Compound	Symmetry	Method	Magnetic moment per atom [μB/atom]
Tc2BeSi2	I4/mmm	r²SCAN	0.00